{"formula": "CrOI", "case": "isolated sheet", "xc": "PBE+U", "remark": "not the ground state", "ionization energy [eV]": 4.88}
{"formula": "Zn2AsBr", "sg": "R3m, rhombohedral", "case": "uniaxially strained by +0.75% along [11-20]", "xc": "PET-OMAD-S (machine-learned potential)", "average volume per atom [Å^3/atom]": 25.0}